DFT results

When Cs2TcF6 in P-3m1 is calculated with r2SCAN, the average technetium spin moment with its induced spin polarisation included is 3 Bohr magnetons.
We ran r²SCAN+U on MnVO<sub>3</sub> (manganese vanadium oxide) in Cmcm and found that its average manganese spin moment with its induced spin polarisation included is 5 Bohr magnetons and its average vanadium spin moment with its induced spin polarisation included is 1 Bohr magnetons.
We ran r²SCAN+U on Sr<sub>4</sub>ScMoO<sub>8</sub> (strontium scandium molybdenum oxide) in P2/m and found that its average molybdenum spin moment with its induced spin polarisation included is 1 Bohr magnetons.
When Ca1 O7 Si2 V1 in C2 is calculated with r²SCAN+U, the average vanadium spin moment with its induced spin polarisation included is 1 Bohr magnetons.
We ran r2SCAN on the Sc-Mg-Zr compound Sc<sub>4</sub>Mg<sub>5</sub>Zr<sub>4</sub> in I4/m and found that its average scandium spin moment with its induced spin polarisation included is 0.84 Bohr magnetons.
We ran r2SCAN on Sr<sub>6</sub>Gd<sub>2</sub>Al<sub>4</sub>O<sub>15</sub> (strontium gadolinium aluminum oxide) in C2 and found that its average gadolinium spin moment with its induced spin polarisation included is 7 Bohr magnetons.
When Bi2FeTiO6 in Pm is calculated with r²SCAN+U, the average iron spin moment with its induced spin polarisation included is 4 Bohr magnetons.
We ran r2SCAN on GaVSe<sub>3</sub> (gallium vanadium selenide) in Pnma and found that its average vanadium spin moment with its induced spin polarisation included is 2 Bohr magnetons.
We ran r²SCAN+U on BiCrWO<sub>6</sub> (bismuth chromium tungsten oxide) in P4<sub>2</sub>nm and found that its average chromium spin moment with its induced spin polarisation included is 3 Bohr magnetons.
When As1 O6 Pt1 Ra1 in P312 is calculated with r2SCAN, the average platinum spin moment with its induced spin polarisation included is 1 Bohr magnetons.
We ran r²SCAN+U on V(PO<sub>4</sub>)F (vanadium fluorophosphate) in C2/c and found that its average vanadium spin moment with its induced spin polarisation included is 1 Bohr magnetons.
We ran r²SCAN+rVV10 on K2Mn2C12O12·2H2O in P21/c and found that its average manganese spin moment with its induced spin polarisation included is 5 Bohr magnetons.
We ran r²SCAN+U on Sr<sub>3</sub>Cr<sub>2</sub>ZrO<sub>9</sub> (strontium chromium zirconium oxide) in C2 and found that its average chromium spin moment with its induced spin polarisation included is 2 Bohr magnetons.
We ran r2SCAN on HfVSn4 in I4/mcm and found that its average vanadium spin moment with its induced spin polarisation included is 0.96 Bohr magnetons.
We ran r2SCAN on ZnMnGa<sub>4</sub>S<sub>8</sub> (zinc manganese gallium sulfide) in P-4 and found that its average manganese spin moment with its induced spin polarisation included is 5 Bohr magnetons.
We ran r²SCAN+U on Cr1 La2 O7 Sb1 in Imma and found that its average chromium spin moment with its induced spin polarisation included is 3 Bohr magnetons.
We ran r2SCAN on VCo2Al3 in P4/mmm (remark: With all its spins parallel, the crystal lies 28 meV per spin above this order in r2SCAN, which is far less than in the model. So its spins don't follow the model, and none of these values can be relied on) and found that its average vanadium spin moment with its induced spin polarisation included is 1.75 Bohr magnetons and its average cobalt spin moment with its induced spin polarisation included is 0.53 Bohr magnetons.
We ran r2SCAN on the Ca-Mn-Bi compound CaMn<sub>2</sub>Bi<sub>2</sub> in P-3m1 and found that its average manganese spin moment with its induced spin polarisation included is 4.74 Bohr magnetons.
We ran r2SCAN on ScCo4Si2 in P42/mnm and found that its average cobalt spin moment with its induced spin polarisation included is 1.38 Bohr magnetons.
We ran r2SCAN on layered perovskite distrontium ruthenate in I4/mmm and found that its average ruthenium spin moment with its induced spin polarisation included is 1.99 Bohr magnetons.
When Li1 Mn1 O7 P2 in C2 is calculated with r²SCAN+U, the average manganese spin moment with its induced spin polarisation included is 4 Bohr magnetons.
We ran r²SCAN+U+rVV10 on CsKCoI4 in P21/m and found that its average cobalt spin moment with its induced spin polarisation included is 3 Bohr magnetons.
We ran r²SCAN+U+rVV10 on Br1 Cl2 In1 Mn1 in P2<sub>1</sub>/m and found that its average manganese spin moment with its induced spin polarisation included is 5 Bohr magnetons.
When Sr2TmReO6 in Fm-3m is calculated with r2SCAN, the average rhenium spin moment with its induced spin polarisation included is 1.97 Bohr magnetons.